Task: estimate the r2SCAN+rVV10 result for C16H16Br2O4S2 in C2/c.
Answer: field gradient Vzz (S) 17.2 ×10²¹ V/m², field gradient's asymmetry (S) 0.56, quadrupole coupling size (S) 28.8 MHz, highest NQR line (S) 15.1 MHz, field gradient Vzz (Br) 80.2 ×10²¹ V/m² and field gradient's asymmetry (Br) 0.05

Q: What does r2SCAN+rVV10 give for C14H28MnN2O12S2 in P-1?
A: The field gradient Vzz (N) is 2.36 ×10²¹ V/m², the field gradient's asymmetry (N) is 0.15, the quadrupole coupling size (N) is 1.17 MHz, the highest NQR line (N) is 0.919 MHz, the field gradient Vzz (Mn) is 3.82 ×10²¹ V/m² and the field gradient's asymmetry (Mn) is 0.25.

Task: estimate the r2SCAN result for AuCaSi3Sr in Fmmm.
Answer: field gradient Vzz (Sr) -0.66 ×10²¹ V/m², field gradient's asymmetry (Sr) 0.01, quadrupole coupling size (Sr) 4.84 MHz, highest NQR line (Sr) 0.807 MHz, field gradient Vzz (Ca) 0.48 ×10²¹ V/m² and field gradient's asymmetry (Ca) 0.99

Task: estimate the r2SCAN result for CuF5Li2 in C2/c.
Answer: field gradient Vzz (Li) 0.052 ×10²¹ V/m², field gradient's asymmetry (Li) 0.53, quadrupole coupling size (Li) 0.050 MHz, highest NQR line (Li) 0.026 MHz, field gradient Vzz (Cu) 6.62 ×10²¹ V/m² and field gradient's asymmetry (Cu) 0.35